According to vdW-DF3-opt1, TaVSi2P2 in P4mm, no. 99 has a density of states N(E) averaged over approximately EF ± 0.2 eV of 0.272 states/eV per atom.